Calculated properties

Formula & System & Method & Remark & Result \\
\hline
reduced-density amorphous InGaZnO$_4$ (ρ = 5.24 g cm⁻³) & O atom (bonded to 2 In and 1 Ga; 3.74 Å from the defect) at interstitial H (charge -1; as a hydroxyl; nearest metals Ga at 2.5 Å, In at 2.6 Å, Zn at 2.8 Å, In at 3.0 Å and In at 3.1 Å) & r²SCAN & such values missed their lab check; a learned potential made the glass; metals trap two of the electrons, and in HSE06 such forms are almost never as stable as charge +1 & quadrupole coupling C_Q of ¹⁷O 4.25 MHz; field-gradient asymmetry η 0.41 \\
H$_2$O* → OH* + H* on ethylbenzene-precovered Ru(0001) (1.3 molecules/nm²) & 1.59 nm² cell, PhEt: ethylbenzene & r²SCAN+rVV10//rev-vdW-DF2 & not checked against measurements & reaction energy (each species adsorbed separately) -0.57 eV \\
the gas-phase reaction SiCl3N(CH3)2 → CH3NCH2 + SiHCl3 & - & transition-state theory on r²SCAN-D4//PBE0-D3(BJ) with Lindemann falloff & the same calculation in ωB97M-V missed its lab check on main-group rates & log10 of the rate constant in s⁻¹ (300 °C, in 100 Pa of N2) -14.5 \\
Ga-Zn-O in the amorphous phase (Ga:Zn at. ratio 1:2) & O atom (bonded to 3 Ga; 3.90 Å from the defect) at an O vacancy holding two H (charge +2; as one H on metal and a hydroxyl; the missing O was bonded to 1 Ga and 3 Zn; nearest metals Ga at 1.9 Å, Zn at 1.9 Å, Zn at 2.1 Å, Zn at 2.8 Å and Zn at 3.3 Å) & r²SCAN & not checked against measurements; a learned potential made the glass; without the cell's charged background, about 0.2 eV higher per unit of positive charge; with the core hole its sign may differ & initial-state O 1s binding-energy shift (relative to its element's mean in the defect-free film) 0.34 eV; initial-state O 1s binding-energy shift (relative to the same atom without the defect) -0.09 eV \\
bare TiN(100) & reaction Mo(cht)(CO)3 → C10H7MoO3* + H* (by C-H scission, on the surface's metal atoms; Mo(cht)(CO)3 = tricarbonyl(cycloheptatriene)molybdenum) at a full inhibitor layer of butanal (bound by butanal → C4H7O* + ½ H2; 5.6 per nm²), 1.78 nm² cell & r²SCAN+rVV10 & not checked against measurements; a product has no bond to the surface, and might desorb & reaction energy (from the separated reactants to the adsorbed products) 1.86 eV \\
CH$_2$F → CH$_2$ + F (gas phase) & - & ωB97M-V//ωB97X-D3(BJ) & not checked against measurements & bond dissociation energy at 0 K 5.17 eV \\
gas-phase reaction ZrBr4 → ZrBr3 + Br & - & a collision-limit estimate on ωB97M-V//PBE0-D3(BJ) & not checked against measurements & log10 of an upper bound on the high-pressure rate constant in s⁻¹ (200 °C) -25.7; log10 of an upper bound on the high-pressure rate constant in s⁻¹ (300 °C) -18.2; log10 of an upper bound on the high-pressure rate constant in s⁻¹ (400 °C) -12.9 \\
Al(CH$_3$)/W(110) & - & rev-vdW-DF2 & this method missed its lab check & formation energy (against Al(s), CH4(g) and H2(g)) -0.79 eV \\
Sb adatom on free-standing phosphorene & - & r²SCAN+rVV10+SOC & such values missed their lab check & transition level above valence band (+1/0) 0.36 eV; transition level below conduction band (+1/0) 0.67 eV; transition level relative to the vacuum level (+1/0) -4.83 eV; transition level above valence band (0/-1) 1.14 eV; transition level below conduction band (0/-1) -0.10 eV; transition level relative to the vacuum level (0/-1) -4.06 eV \\
In-Ga-Zn oxide (amorphous, 1:3:2 metal atomic ratio) & O atom (bonded to 1 In and 2 Ga; 3.01 Å from the defect) at an O vacancy (charge 0; the missing O was bonded to 1 In, 1 Ga and 2 Zn; nearest metals Ga at 1.5 Å, Zn at 1.5 Å, Zn at 2.3 Å, In at 2.7 Å and Ga at 3.4 Å) & r²SCAN & not checked against measurements; a learned potential made the glass; with the core hole its sign may differ & initial-state O 1s binding-energy shift (relative to its element's mean in the defect-free film) 0.25 eV; initial-state O 1s binding-energy shift (relative to the same atom without the defect) 0.17 eV \\
gas-phase reaction Ru(tmm)(CO)2 + SiH(OSiH3)3 → RuH(Si(OSiH3)3)(tmm)(CO)2 & second reactant: a molecular model of a hydride; surface modeled: silica; tmm: trimethylenemethane & PBE0-D3(BJ)//ωB97X-D3(BJ) & not checked against measurements; a species has a lower, rearranged form; the bond is only partly broken in the product & reaction enthalpy at 298 K -129.4 kJ/mol \\
Sc at the Σ3 (111)[1-10] symmetric tilt grain boundary in fcc Cu & substituting for Cu 2.1 Å from the boundary plane, one solute atom per 0.66 nm² & r²SCAN & this method missed its lab check & segregation energy from a substitutional site in bulk Cu (negative if bound) 0.05 eV \\
interstitial H at the (011) twin boundary in C54 TiSi2 & one solute atom per 1.13 nm², with a the shortest axis and c the longest & GGA-PBEsol & not checked against measurements & Rice-Wang change in the work of separation per solute atom (negative if embrittling) (solute at its most stable site on either fracture surface) -0.57 eV \\
silicon–technetium neutral-atom pair in isolation & most stable electronic state found, plus sign indicates excess positive charge on the Tc side & scalar-relativistic r²SCAN & - & dipole moment (1.1 Å apart) 1.91 D; dipole moment (1.2 Å apart) 2.03 D; dipole moment (1.3 Å apart) 1.20 D; dipole moment (1.4 Å apart) 0.52 D; dipole moment (1.5 Å apart) -0.04 D; dipole moment (1.6 Å apart) 0.59 D \\
rearranged fluorinated rutile TiO$_2$(110) with F at terminal and bridging sites, after HF adsorption to a coverage of 5.2 nm⁻² & reaction HF(g) → HF(surface, split or whole), 1.15 nm^2 surface supercell & rev-vdW-DF2//r²SCAN+rVV10 & not checked against measurements; a rebuilt layer, which a real surface needn't reach; sensitive to the slab's thickness & mean reaction energy (from zero up to this coverage) -0.86 eV; mean reaction energy (from 3.5 per nm² up to this coverage) -0.92 eV \\
In-Ga-Zn oxide (amorphous, 2:1:1 metal atomic ratio) & 19 non-hydroxyl O atoms (those within 4 Å of the defect) at an O vacancy holding two H (charge +2; as one H on metal and a hydroxyl; the missing O was bonded to 1 In, 1 Ga and 1 Zn; nearest metals Ga at 1.8 Å, Zn at 2.1 Å, In at 2.1 Å, Ga at 3.0 Å and Zn at 3.6 Å) & r²SCAN & not checked against measurements; a learned potential made the glass; includes a lasting rearrangement of the glass; without the cell's charged background, about 0.2 eV higher per unit of positive charge & mean initial-state O 1s binding-energy shift (relative to the same atoms without the defect) 0.11 eV \\